crystal, case, theory, remark, result
the Rh adatom on Al/Rh-terminated CsCl-type RhAl(211), ideal cut, r2SCAN, not checked against measurements; uses lower magnetic states in which it wasn't relaxed; this ideal face wouldn't be stable in equilibrium, "hTST prefactor for jumps in the [01-1] direction 19 THz; magnitude of the imaginary frequency at the saddle point, along [01-1] 2.8 THz"
Si atom adsorbed on the Si-terminated (110) surface of Pt2Si (space group I4/mmm), "non-reconstructed surface, lowest-γ termination", r2SCAN, not checked against measurements, "attempt frequency ν0 (Vineyard) across [-110] 2.3 THz; size of the imaginary frequency along the reaction coordinate at the transition state, jump across [-110] 1.6 THz"
the Zr vacancy on Si/Zr-terminated CrB-type ZrSi(001), ideal cut, r2SCAN, not checked against measurements; uses lower magnetic states in which it wasn't relaxed; this ideal face wouldn't be stable in equilibrium, "hTST prefactor for jumps in the [100] direction 23 THz; magnitude of the imaginary frequency at the saddle point, along [100] 2.7 THz"
Si_ad on Si-terminated NiSi(101) (MnP type), surface atoms displaced to the lowest-energy structure found in the as-cut cell, r2SCAN, not checked against measurements; a lower path may exist; this form of the face wouldn't be stable in equilibrium, "attempt frequency ν0 (Vineyard) across [010] 1.5 THz; size of the imaginary frequency along the reaction coordinate at the transition state, jump across [010] 2.1 THz"
Al adatom on the (111) surface of fcc Al, non-reconstructed surface, r2SCAN, not checked against measurements, Vineyard attempt frequency ν* 1.9 THz; magnitude of the imaginary frequency at the saddle point 1.3 THz
Ir adatom on the (311) surface of fcc Ir, non-reconstructed surface, r2SCAN, not checked against measurements; uses lower magnetic states in which it wasn't relaxed, "attempt frequency ν0 (Vineyard) across [0-11] 4.6 THz; size of the imaginary frequency along the reaction coordinate at the transition state, jump across [0-11] 1.3 THz"
the Si vacancy on Si-terminated C49 HfSi2(021), ideal cut, r2SCAN, "not checked against measurements; another, rearranged cut of this plane is lower; this ideal face wouldn't be stable in equilibrium", "hTST prefactor for jumps in the [100] direction 37 THz; magnitude of the imaginary frequency at the saddle point, along [100] 2.7 THz"
the Ru vacancy on Ru/Si-terminated Pnma Ru2Si(010), ideal cut, r2SCAN, not checked against measurements; a lower path may exist; may include the magnetism of the slab's underside; uses lower magnetic states in which it wasn't relaxed; this ideal face wouldn't be stable in equilibrium, "attempt frequency ν0 (Vineyard) across [100] 53 THz; size of the imaginary frequency along the reaction coordinate at the transition state, jump across [100] 2.0 THz"
adsorbed Al atom on the La termination of C15 Al2La(331), "non-reconstructed surface, lowest-γ termination", r2SCAN, not checked against measurements; a lower path may exist; uses lower magnetic states in which it wasn't relaxed; this ideal face wouldn't be stable in equilibrium, "attempt frequency ν0 (Vineyard) across [-110] 56 THz; size of the imaginary frequency along the reaction coordinate at the transition state, jump across [-110] 3.2 THz"
the Mo adatom on bcc Mo(110), ideal cut, r2SCAN, not checked against measurements, "attempt frequency ν0 (Vineyard) across [001] 3.1 THz; size of the imaginary frequency along the reaction coordinate at the transition state, jump across [001] 2.0 THz"
Si surface vacancy on FeB-structured HfSi(110) with mixed Hf–Si termination, non-reconstructed surface, r2SCAN, "not checked against measurements; a lower path may exist; uses lower magnetic states in which it wasn't relaxed; another, rearranged cut of this plane is lower; this ideal face wouldn't be stable in equilibrium", "hTST prefactor for jumps in the [001] direction 55 THz; magnitude of the imaginary frequency at the saddle point, along [001] 3.3 THz"
Al vacancy on Al-terminated L12 Al3Sc(210), "non-reconstructed surface, lowest-γ termination", r2SCAN, not checked against measurements; its lowest form is 2 × Al vacancy plus Al adatom; a lower path may exist; a lower form of the defect may exist; uses lower magnetic states in which it wasn't relaxed; this ideal face wouldn't be stable in equilibrium, "attempt frequency ν0 (Vineyard) across [001] 61 THz; size of the imaginary frequency along the reaction coordinate at the transition state, jump across [001] 3.7 THz"